BAs (F-43m) with a substitutional sulfur concentration of 2.3×10²¹ cm⁻³ (6.25% of the arsenic sublattice) (without spin-orbit coupling, periodic arrangement of neutral dopant atoms, undoped bulk r2SCAN cell dimensions) was studied in TASK on r²SCAN geometries (remark: not checked against measurements), where its Fermi level position above the CBM (pristine host, same electron density, compensating jellium) equals 0.468 eV.

Within rev-vdW-DF2, solid Gd(C13H28N3)3 (C13H28N3 has SMILES CC(C)N=C([N-]C(C)C)N(C(C)C)C(C)C) (hypothetical molecular crystal built by substitution into the Ce analogue's structure, P21/c, 4 f.u. per primitive cell) is found to have a mass per unit volume of 1.235 g/cc and a unit-cell length along the unique axis of 19.622 angstrom.